Compound, Case, Method, Average Ca–N bond length [angstrom], Average Ca–C bond length [angstrom], Mean bridged Ca–Ca separation [angstrom], Shortest intermolecular H···H distance [angstrom], Shortest intermolecular C···C distance [angstrom], Shortest C···H contact between neighbouring molecules [angstrom]
solid Ca2(iPr-guan)4, "molecular crystal, space group P-1, 2 formula units per primitive cell, hypothetical packing copied from the Sr analogue", rev-vdW-DF2, 2.509, 2.998, 3.376, 2.07, 3.25, 2.72